Simulation summary

Formula & Space group & Case & Functional & Result \\
\hline
La2Pt2Sn & P2/m & - & PBEsol & density of states within about 0.4 eV of the Fermi level 0.596 states/eV per atom \\
CsSiP2O7F & P21 & Ga substituting for Si, 1 in 4 & r2SCAN & lattice constant a 4.628 Å; lattice constant b 8.122 Å; lattice constant c 9.711 Å; mean distance from the doped site to its 6 nearest neighbours 1.939 Å; change in volume per atom 2.611 % \\